First-principles data

Within transition-state theory on optB88-vdW//r2SCAN+rVV10, the reaction O-H* + Hf(NEtMe)4 → O-Hf(NEtMe)3* + HNEtMe (Hf(NEtMe)4 = tetrakis(ethylmethylamido)hafnium) at a full inhibitor layer of bis(dimethylamino)dimethylsilane (bound by SiMe2(NMe2)2 + H* → SiC4H12N* + C2H7N; 1.7 per nm²) on amorphous HfO2 with 6.7×10¹⁴ OH/cm² (1.19 nm² supercell, gas pressure 10 Pa) (remark: not checked against measurements; a surface atom is drawn up, over an unknown barrier; an unconfirmed saddle; one patch of a glass that a learned potential made; with estimated vibrations) is found to have a log10 of the net turnover frequency in s⁻¹ at 150 °C, neglecting competing reactions of -10.9, a log10 of the net turnover frequency in s⁻¹ at 250 °C, neglecting competing reactions of -9.9 and a log10 of the net turnover frequency in s⁻¹ at 350 °C, neglecting competing reactions of -9.2.
Within optB88-vdW//r2SCAN+rVV10, the reaction MoCl5 → MoCl5* (between the inhibitors) at a full inhibitor layer of 1,2-ethanedithiol (bound by ethanedithiol → C2H5S2* + ½ H2; 3.4 per nm²) on TiN(100) (clean surface) (simulation cell cross-section 1.78 nm²) (remark: not checked against measurements; its electronic state is in doubt; the adsorbed precursor is ionized, so this holds only at about one per cell; the inhibitors move aside, over an unknown barrier; the reference layer relaxed to a lower form; the top may be a constrained point on the way into the layer) is found to have an activation energy from the adsorbed state of 0.46 eV.